First-principles data

crystal	system	theory	remark	result
S-substitutional Pt in freestanding ML 1T-SnS2	-	rev-vdW-DF2	such values missed their lab check	transition level ε(2+/0) measured from the VBM 0.23 eV; transition level ε(2+/0) measured down from the CBM 1.26 eV; defect level ε(+2/0) with respect to the vacuum level -6.72 eV
F-covered W(110) (14.2 F nm⁻², added to the bare surface)	one impact of a neutral 25 eV Ar atom, incident along the normal, aimed at a point 0.1 Å from the highest W atom, on a line that passes 1.27 Å from F 1.6 Å above the top and 1.48 Å from F 1.6 Å above the top, slab at 0 K, depths below the host's highest atom, negative above it	r²SCAN molecular dynamics	one trajectory, not a mean	total kinetic energy of the slab atoms after 55 fs 13.29 eV; total kinetic energy of the slab atoms after 74 fs 8.93 eV; total kinetic energy of the slab atoms after 92.6 fs 7.36 eV; total kinetic energy of the slab atoms after 113.1 fs 5.47 eV; total kinetic energy of the slab atoms after 154.3 fs 3.22 eV
reaction NiCp(NO)* → Ni(NO)* + (Cp)* on Al-terminated NiAl(100)	-	RPBE//rev-vdW-DF2	it probably has a faster way to split; no saddle, and the path may rise further	apparent barrier along the proposed path, referenced to the gas-phase reactant -1.90 eV
the reaction Si2Cl6* → SiCl2SiCl3* + Cl* on Si-terminated tetragonal MoSi2(112) precovered with 12.1 F per nm²	1.24 nm² cell	r²SCAN+rVV10//rev-vdW-DF2	the same calculation in rev-vdW-DF2 missed its lab check on clean surfaces' barriers; the surface itself rearranges; the layer rearranges into a higher form than its reference, and a lower one may exist; may include a further rebuilding of the surface	Ea from the adsorbed reactant 4.92 eV; apparent activation energy relative to the gas-phase reactant 4.21 eV